Simulation summary

With r²SCAN+rVV10 with HSE06 band edges, we obtain for a vertical ZrSSe/MoTe2 heterostructure of monolayers (remark: unreliable, as it has next to no gap) a conduction band offset Ec(top layer) − Ec(bottom layer) of -1.09 eV.
With r²SCAN+rVV10, we obtain for Fm-3m Al(100) on Fm-3m KI(100) (remark: this method failed a lab check: work of separation) a work of separation W_sep of 0.267 J/m^2.
Calculations on BN(0001) [P63/mmc] grown on Ba2PdF6(111) [Cmce] with r²SCAN+rVV10 yield a work of separation W_sep of 0.229 J/m^2, a minimum interfacial distance of 1.58 Å and an interfacial dipole shift of 0.0117 eV.
Calculations on TaN(100) [Fm-3m] grown on TiC(100) [Fm-3m] with r²SCAN+rVV10 yield a work of separation W_sep of 4.39 J/m^2, a minimum interfacial distance of 2.16 Å and a contact potential difference Φ(film) − Φ(substrate) of -1.38 eV.
Calculations on CuAlO2(01-12) [R-3m] grown on AgScO2(01-12) [R-3m], lattice match 2 with r²SCAN+rVV10 yield a work of separation W_sep of 0.940 J/m^2, a minimum interfacial distance of 1.88 Å and an interfacial dipole shift of 0.670 eV.
Calculations on Fm-3m LiF(100) on C2/m SrBi2O4(100) with r²SCAN+rVV10 with HSE06 band edges yield a valence band offset Ev(film) − Ev(substrate) of -4.03 eV and a conduction band offset Ec(film) − Ec(substrate) of 4.28 eV.
With DFT-r2SCAN, we obtain for BeGeAs2 (I-42d) a cell volume per atom of 20 A^3/atom.
Calculations on the GaSe(0001) [P-6m2]/MoS2(0001) [P63/mmc] heterointerface with r²SCAN+rVV10 with HSE06 band edges yield a valence band offset Ev(film) − Ev(substrate) of 0.287 eV and a conduction band offset Ec(film) − Ec(substrate) of 0.622 eV.
With r²SCAN+rVV10, we obtain for Fd-3m ScNi2(111) on Fm-3m CaO(100), fit 2 (remark: this method failed a lab check: work of separation) a work of separation W_sep of 1.14 J/m^2.
With r²SCAN+rVV10, we obtain for Pnnm Ti2Se(010) on P-3m1 MgBr2(0001) a minimum interfacial distance of 2.90 Å.
With r²SCAN+rVV10, we obtain for HfO2(10-1) [P21/c] grown on AlInN2(010) [Pmc21] [wurtzite (10-10)], lattice match 2 a work of separation W_sep of 2.07 J/m^2, a minimum interfacial distance of 2.16 Å and an interfacial dipole shift of 0.336 eV.
With DFT-r2SCAN, we obtain for Sc6Al2N (Fm-3m) a bulk modulus K of 83 GPa.
Calculations on LiPaN2 (P2/m) with DFT-HSE06 yield a calculated direct band gap of 3.16 eV.
With r²SCAN+rVV10 with HSE06 band edges, we obtain for the Li2S(111) [Fm-3m]/CdS(10-10) [P63mc] heterointerface a valence band offset Ev(film) − Ev(substrate) of -0.444 eV and a conduction band offset Ec(film) − Ec(substrate) of 1.69 eV.
Calculations on Al(100) [Fm-3m] grown on CrN(100) [Fm-3m] with r²SCAN+rVV10 (remark: this method failed a lab check: work of separation) yield a work of separation W_sep of 1.83 J/m^2.
Calculations on Fm-3m BaS(100) on Fddd BaAu2P4(001), fit 2 with r²SCAN+rVV10 yield a minimum interfacial distance of 2.26 Å.